Calculated properties

| Compound | System | Method | Widest angle at ruthenium between two Ru–P bonds [°] |
|---|---|---|---|
| gaseous RuH(PF3)4⁻ | singlet, anion of: hydridotetrakis(trifluorophosphine)ruthenium | ωB97X-D3(BJ) | 118 |